DFT results

1. ZrMoN (P4/nmm, No. 129), wavelength: 633, thickness: 10: r2SCAN meta-GGA smallest principal value of ħω_p 4.71 eV, second-highest principal plasma energy divided by the highest 1, reflectance at 633 nm 43 %, Q_LSP (−ε′/ε″) at 633 nm 0.00, L* value 71, a* value 2
2. InTaSe2 (P-6m2, No. 187), wavelength: 633, thickness: 10: r2SCAN+rVV10 smallest principal value of ħω_p 2.94 eV, second-highest principal plasma energy divided by the highest 1, reflectance at 633 nm 45 %, Q_LSP (−ε′/ε″) at 633 nm 0.00, L* value 68, a* value 5